DFT results

* cubic MgNi2Sb(221) (Fm-3m, No. 225), spin-unpolarized: r2SCAN meta-GGA (remark: perhaps lowered by a distortion) surface energy 0.9 J/m2
* tetragonal BaSrBe4N4 (I4/mcm, No. 140): r2SCAN+rVV10 volume 13 Å³/atom